Computed values

Calculations on a free pair of neutral oxygen and iron atoms (zero of energy at infinitely separated atoms, lowest electronic state obtained) with scalar-relativistic LDA (remark: not checked against measurements) yield a two-body interaction energy at 0.4 Å separation of 842.1 eV, a two-body interaction energy at 0.45 Å separation of 593.5 eV, a two-body interaction energy at 0.5 Å separation of 414.6 eV, a two-body interaction energy at 0.6 Å separation of 207.8 eV, a two-body interaction energy at 0.7 Å separation of 108.6 eV and a two-body interaction energy at 0.8 Å separation of 58.60 eV.
With scalar-relativistic LDA, we obtain for a free pair of neutral krypton and lead atoms (zero of energy at infinitely separated atoms, lowest electronic state obtained) (remark: not checked against measurements) a two-body interaction energy at 0.35 Å separation of 10053.0 eV, a two-body interaction energy at 0.4 Å separation of 6945.7 eV, a two-body interaction energy at 0.45 Å separation of 4890.7 eV, a two-body interaction energy at 0.5 Å separation of 3487.3 eV, a two-body interaction energy at 0.6 Å separation of 1896.1 eV and a two-body interaction energy at 0.7 Å separation of 1113.4 eV.
With scalar-relativistic PBE0, we obtain for a free pair of neutral calcium and hafnium atoms (zero of energy at infinitely separated atoms, lowest electronic state obtained) (remark: not checked against measurements) a two-body interaction energy at 0.3 Å separation of 8235.1 eV, a two-body interaction energy at 0.35 Å separation of 5486.8 eV, a two-body interaction energy at 0.4 Å separation of 3765.8 eV, a two-body interaction energy at 0.45 Å separation of 2627.6 eV, a two-body interaction energy at 0.5 Å separation of 1874.8 eV and a two-body interaction energy at 0.6 Å separation of 1026.5 eV.
With scalar-relativistic MP2, we obtain for a free pair of neutral chromium and lanthanum atoms (zero of energy at infinitely separated atoms, lowest electronic state obtained) (remark: not checked against measurements) a two-body interaction energy at 2.2 Å separation of 0.133 eV.